Simulation summary

According to r2SCAN, PuRh2Si2 [I4/mmm] has a N(EF) including spin-orbit coupling of 0.53 per eV per atom.

According to r2SCAN, Ru5 W1 [P-62m, no. 189] has a N(EF) including spin-orbit coupling of 0.74 per eV per atom and a cohesive energy with SOC of 6.38 eV per atom.

At the r2SCAN level, La4SnCBi [Cmcm] shows a N(EF) including spin-orbit coupling of 0.51 per eV per atom.

At the r2SCAN level, Hf1 Mn4 Ta1 [P-3m1, no. 164] shows a N(EF) including spin-orbit coupling of 0.64 per eV per atom and a cohesive energy with SOC of 4.55 eV per atom.